First-principles data

Hafnium on the titanium site (Hf_{Ti}) in Nb₃Ti₂N₅ [#187] (25% Hf) was studied in DFT-LDA, where its density of states within about 0.4 eV of the Fermi level equals 0.425 states/eV per atom.

Within GGA-PBEsol, nitrogen on the carbon site (N_{C}) in a sheet of YCI (12.5% N) is found to have a density of states within about 0.4 eV of the Fermi level of 0.233 states/eV per atom.

Ga₅PSb₄ [#160] was studied in DFT-LDA, where its density of states within about 0.4 eV of the Fermi level equals 0.052 states/eV per atom.

NiCo₃Si₈ [#47] was studied in r²SCAN, where its density of states within about 0.4 eV of the Fermi level equals 0.249 states/eV per atom.

Within SCAN, C15 ZrV2 [Fd-3m] is found to have a density of states within about 0.4 eV of the Fermi level of 1.930 states/eV per atom.

1T-platinum(IV) selenide (under +1.5% of biaxial strain in the (0001) plane) was studied in DFT-LDA, where its density of states within about 0.4 eV of the Fermi level equals 0.280 states/eV per atom.

Within GGA-PBEsol, chlorine on the oxygen site (Cl_{O}) in Ti₂BaAs₂O [#123] (1 in 4) is found to have a density of states within about 0.4 eV of the Fermi level of 0.647 states/eV per atom.

Within AM05, SrIn2Ag [P4/mmm] is found to have a density of states within about 0.4 eV of the Fermi level of 0.381 states/eV per atom.